{"formula": "decomposition of adsorbed Rh(CH₂CHCH₂)(CH₂CHCH) to adsorbed Rh(CH₂CHCH₂) and adsorbed CH₂CHCH on the Rh(211) surface", "xc": "harmonic transition-state theory on rev-vdW-DF2", "remark": "this method missed its lab check on barriers; the saddle has no imaginary mode on a rigid slab", "log10 of the forward rate constant in s⁻¹ (200 °C)": 9.6, "log10 of the forward rate constant in s⁻¹ (300 °C)": 10.1, "log10 of the forward rate constant in s⁻¹ (400 °C)": 10.5, "log10 of the backward rate constant in s⁻¹ (300 °C, per site at unit coverages)": 10.1}
{"formula": "decomposition of surface-bound BHCl to surface-bound BCl and hydrogen adatom on Mo(321)", "xc": "harmonic transition-state theory on r²SCAN+rVV10//rev-vdW-DF2", "remark": "the same calculation in rev-vdW-DF2 missed its lab check on barriers", "log10 of the forward rate constant in s⁻¹ (200 °C)": 10.4, "log10 of the forward rate constant in s⁻¹ (300 °C)": 10.8, "log10 of the forward rate constant in s⁻¹ (400 °C)": 11.2, "log10 of the backward rate constant in s⁻¹ (300 °C, per site at unit coverages)": 4.2}